Relaxed structures from a DFT study of W(CO)6 adsorbed on bare Si0.5Ge0.5(100), with buckled dimers (p(2×2))

They can include metastable forms and reference structures, such as a clean host or a free molecule. Learned potentials proposed many of the starting structures, and made any amorphous part.

A slab (C6Ge28H16O6Si28W), relaxed in r2SCAN+rVV10 with the first 32 atoms held:
85
Lattice="11.0667 0 0 0 11.0667 0 0 0 31" pbc="T T F"
H 3.598 0.842 5.015
H 9.121 0.841 5.006
H 4.704 1.916 5.021
H 10.257 1.954 5.036
H 0.807 3.582 5.037
H 6.372 3.599 5.017
H 1.93 4.685 5.029
H 7.483 4.721 5.046
H 9.133 6.326 5.044
H 3.584 6.371 5
H 4.724 7.489 5.036
H 10.237 7.505 5.044
H 0.831 9.102 5.049
H 6.342 9.119 5.042
H 1.928 10.234 5.017
H 7.467 10.225 5.018
Ge 2.767 0 5.959
Ge 8.3 0 5.959
Si 0 2.767 5.959
Ge 5.533 2.767 5.959
Ge 2.767 5.533 5.959
Si 8.3 5.533 5.959
Si 0 8.3 5.959
Si 5.533 8.3 5.959
Si 1.383 1.383 7.343
Ge 6.917 1.383 7.343
Si 4.15 4.15 7.343
Ge 9.683 4.15 7.343
Si 1.383 6.917 7.343
Si 6.917 6.917 7.343
Ge 4.15 9.683 7.343
Ge 9.683 9.683 7.343
Si 2.709 2.832 8.671
Si 0.039 5.524 8.7
Ge 5.547 5.515 8.726
Ge 2.774 8.253 8.74
Si 8.239 8.329 8.686
Si 5.536 11.064 8.719
Ge 0.005 0.031 8.762
Ge 8.347 2.719 8.79
Ge 4.085 1.404 9.983
Ge 9.629 6.904 9.966
Si 1.409 9.67 10.041
Si 6.947 4.131 10.068
Si 1.354 4.152 10.137
Si 9.734 1.383 10.238
Ge 4.193 6.906 10.23
Ge 6.889 9.692 10.178
Ge 5.53 2.761 11.421
Si 8.265 5.544 11.363
Ge 11.044 8.302 11.37
Si 2.747 11.051 11.351
Si 0.043 2.772 11.572
Ge 2.738 5.498 11.622
Si 5.542 8.318 11.649
Ge 8.348 11.057 11.655
Si 1.486 1.346 12.839
Si 4.059 9.765 12.837
Ge 9.627 4.214 12.863
Si 7.028 6.904 12.874
Ge 1.473 7.1 13.007
Si 9.665 9.51 12.957
Ge 7.007 1.531 13.057
Ge 4.075 4.003 13.051
Si 4.862 0.731 13.635
Si 10.42 6.312 13.643
Si 0.653 10.376 13.599
Si 6.194 4.865 13.659
Ge 3.113 2.204 14.532
Ge 7.919 3.351 14.542
Ge 8.705 7.827 14.476
Ge 2.408 8.904 14.491
O 5.72 9.078 15.711
O 9.736 0.413 15.885
C 6.328 9.679 16.473
C 8.864 0.139 16.576
O 5.729 2.301 17.205
C 6.33 1.357 17.437
W 7.372 10.717 17.888
C 8.386 8.994 18.35
O 8.943 8.032 18.611
C 5.936 10.223 19.264
C 8.395 0.659 19.352
O 5.142 9.944 20.036
O 8.961 1.219 20.172

A slab (C6Ge28H16O6Si28W), relaxed in r2SCAN+rVV10 with the first 32 atoms held:
85
Lattice="11.0667 0 0 0 11.0667 0 0 0 31" pbc="T T F"
H 3.598 0.842 5.015
H 9.121 0.841 5.006
H 4.704 1.916 5.021
H 10.257 1.954 5.036
H 0.807 3.582 5.037
H 6.372 3.599 5.017
H 1.93 4.685 5.029
H 7.483 4.721 5.046
H 9.133 6.326 5.044
H 3.584 6.371 5
H 4.724 7.489 5.036
H 10.237 7.505 5.044
H 0.831 9.102 5.049
H 6.342 9.119 5.042
H 1.928 10.234 5.017
H 7.467 10.225 5.018
Ge 2.767 0 5.959
Ge 8.3 0 5.959
Si 0 2.767 5.959
Ge 5.533 2.767 5.959
Ge 2.767 5.533 5.959
Si 8.3 5.533 5.959
Si 0 8.3 5.959
Si 5.533 8.3 5.959
Si 1.383 1.383 7.343
Ge 6.917 1.383 7.343
Si 4.15 4.15 7.343
Ge 9.683 4.15 7.343
Si 1.383 6.917 7.343
Si 6.917 6.917 7.343
Ge 4.15 9.683 7.343
Ge 9.683 9.683 7.343
Si 2.712 2.827 8.673
Si 0.044 5.526 8.7
Ge 5.547 5.515 8.724
Ge 2.773 8.25 8.74
Si 8.239 8.328 8.686
Si 5.537 11.066 8.721
Ge 0.008 0.033 8.762
Ge 8.348 2.712 8.787
Ge 4.107 1.422 9.993
Ge 9.655 6.93 9.967
Si 1.434 9.694 10.04
Si 1.347 4.14 10.135
Si 6.969 4.148 10.057
Si 9.726 1.371 10.24
Ge 4.181 6.891 10.231
Ge 6.877 9.679 10.178
Si 8.3 5.551 11.345
Ge 5.556 2.792 11.424
Ge 0.004 8.34 11.376
Si 2.783 11.058 11.362
Si 0.036 2.759 11.571
Ge 2.723 5.48 11.625
Si 5.534 8.292 11.648
Ge 8.335 11.038 11.653
Si 1.46 1.305 12.825
Si 7.01 6.846 12.84
Ge 9.604 4.177 12.87
Si 4.044 9.709 12.867
Ge 6.972 1.503 13.039
Ge 1.421 7.07 12.985
Si 9.612 9.48 12.984
Ge 4.036 3.973 13.071
Si 6.175 4.8 13.632
Si 0.606 10.338 13.591
Si 4.845 0.673 13.652
Si 10.374 6.275 13.654
Ge 3.086 2.145 14.521
Ge 7.899 3.298 14.546
Ge 8.639 7.782 14.484
Ge 2.347 8.863 14.485
O 5.261 7.462 15.707
O 1.244 5.008 15.927
C 4.672 6.829 16.458
C 2.144 5.263 16.588
O 5.336 3.118 17.071
C 4.729 4.05 17.334
W 3.676 5.727 17.862
C 2.64 7.41 18.414
O 2.062 8.345 18.722
C 5.147 6.193 19.213
C 2.721 4.648 19.321
O 5.959 6.451 19.973
O 2.194 4.048 20.138

A slab (C6Ge28H16O6Si28W), relaxed in r2SCAN+rVV10 with the first 32 atoms held:
85
Lattice="11.0667 0 0 0 11.0667 0 0 0 31" pbc="T T F"
H 3.598 0.842 5.015
H 9.121 0.841 5.006
H 4.704 1.916 5.021
H 10.257 1.954 5.036
H 0.807 3.582 5.037
H 6.372 3.599 5.017
H 1.93 4.685 5.029
H 7.483 4.721 5.046
H 9.133 6.326 5.044
H 3.584 6.371 5
H 4.724 7.489 5.036
H 10.237 7.505 5.044
H 0.831 9.102 5.049
H 6.342 9.119 5.042
H 1.928 10.234 5.017
H 7.467 10.225 5.018
Ge 2.767 0 5.959
Ge 8.3 0 5.959
Si 0 2.767 5.959
Ge 5.533 2.767 5.959
Ge 2.767 5.533 5.959
Si 8.3 5.533 5.959
Si 0 8.3 5.959
Si 5.533 8.3 5.959
Si 1.383 1.383 7.343
Ge 6.917 1.383 7.343
Si 4.15 4.15 7.343
Ge 9.683 4.15 7.343
Si 1.383 6.917 7.343
Si 6.917 6.917 7.343
Ge 4.15 9.683 7.343
Ge 9.683 9.683 7.343
Si 2.709 2.83 8.672
Si 0.04 5.526 8.703
Ge 5.547 5.515 8.726
Ge 2.773 8.25 8.738
Si 8.242 8.325 8.686
Si 5.54 11.062 8.716
Ge 0.008 0.033 8.762
Ge 8.349 2.716 8.787
Ge 4.101 1.411 9.977
Ge 9.642 6.917 9.976
Si 1.422 9.68 10.039
Si 1.349 4.146 10.139
Si 6.96 4.141 10.062
Si 9.733 1.381 10.238
Ge 4.182 6.895 10.229
Ge 6.887 9.684 10.174
Si 2.774 11.053 11.344
Ge 5.539 2.778 11.409
Si 8.283 5.543 11.366
Ge 11.057 8.327 11.38
Si 0.04 2.766 11.579
Ge 2.722 5.493 11.63
Si 5.538 8.302 11.638
Ge 8.346 11.05 11.646
Si 1.486 1.317 12.818
Si 4.052 9.727 12.842
Ge 9.616 4.197 12.891
Si 7.015 6.882 12.86
Ge 6.989 1.518 13.025
Ge 4.058 3.986 13.048
Ge 1.438 7.088 13.008
Si 9.639 9.51 12.976
Si 4.867 0.684 13.628
Si 6.175 4.844 13.65
Si 0.639 10.358 13.602
Si 10.379 6.31 13.664
Ge 3.124 2.157 14.5
Ge 7.883 3.314 14.541
Ge 8.652 7.832 14.489
Ge 2.389 8.877 14.496
O 10.746 1.48 15.849
O 2.324 5.401 15.789
C 1.668 4.8 16.511
C 0.006 2.323 16.552
O 9.009 5.485 17.262
C 9.949 4.866 17.463
W 0.56 3.77 17.888
C 2.235 2.677 18.349
O 3.166 2.073 18.614
C 10.582 2.773 19.343
C 1.09 5.179 19.28
O 1.378 5.964 20.057
O 10.006 2.225 20.163

A slab (C6Ge28H16O6Si28W), relaxed in r2SCAN+rVV10 with the first 32 atoms held:
85
Lattice="11.0667 0 0 0 11.0667 0 0 0 31" pbc="T T F"
H 3.598 0.842 5.015
H 9.121 0.841 5.006
H 4.704 1.916 5.021
H 10.257 1.954 5.036
H 0.807 3.582 5.037
H 6.372 3.599 5.017
H 1.93 4.685 5.029
H 7.483 4.721 5.046
H 9.133 6.326 5.044
H 3.584 6.371 5
H 4.724 7.489 5.036
H 10.237 7.505 5.044
H 0.831 9.102 5.049
H 6.342 9.119 5.042
H 1.928 10.234 5.017
H 7.467 10.225 5.018
Ge 2.767 0 5.959
Ge 8.3 0 5.959
Si 0 2.767 5.959
Ge 5.533 2.767 5.959
Ge 2.767 5.533 5.959
Si 8.3 5.533 5.959
Si 0 8.3 5.959
Si 5.533 8.3 5.959
Si 1.383 1.383 7.343
Ge 6.917 1.383 7.343
Si 4.15 4.15 7.343
Ge 9.683 4.15 7.343
Si 1.383 6.917 7.343
Si 6.917 6.917 7.343
Ge 4.15 9.683 7.343
Ge 9.683 9.683 7.343
Si 2.707 2.83 8.671
Si 0.04 5.527 8.704
Ge 5.546 5.519 8.722
Ge 2.771 8.25 8.739
Si 8.243 8.324 8.688
Si 5.541 11.064 8.716
Ge 0.009 0.03 8.765
Ge 8.35 2.713 8.787
Ge 4.109 1.423 9.976
Ge 9.653 6.928 9.983
Si 1.433 9.687 10.047
Si 1.341 4.139 10.138
Si 6.97 4.155 10.05
Si 9.729 1.371 10.242
Ge 4.178 6.893 10.228
Ge 6.885 9.681 10.174
Si 2.789 11.063 11.347
Ge 5.555 2.796 11.396
Si 8.294 5.547 11.362
Ge 0.004 8.335 11.4
Si 0.034 2.754 11.582
Ge 2.718 5.483 11.622
Si 5.533 8.301 11.636
Ge 8.338 11.042 11.655
Si 1.478 1.299 12.819
Si 6.998 6.863 12.845
Si 4.048 9.718 12.85
Ge 9.599 4.171 12.891
Ge 6.957 1.515 13.006
Ge 4.035 3.964 13.041
Ge 1.435 7.062 13.021
Si 9.619 9.494 13.003
Si 4.842 0.679 13.642
Si 6.15 4.824 13.628
Si 0.632 10.33 13.596
Si 10.379 6.27 13.671
Ge 3.092 2.159 14.524
Ge 7.85 3.308 14.534
Ge 8.637 7.778 14.48
Ge 2.39 8.861 14.5
O 10.752 1.774 15.7
O 6.702 10.492 15.956
C 10.147 1.183 16.473
C 7.604 10.734 16.62
O 10.836 8.601 17.19
C 10.202 9.522 17.424
W 9.128 0.138 17.901
C 8.105 1.842 18.402
O 7.542 2.794 18.688
C 10.576 0.641 19.261
C 8.15 10.16 19.371
O 0.306 0.927 20.027
O 7.611 9.581 20.194
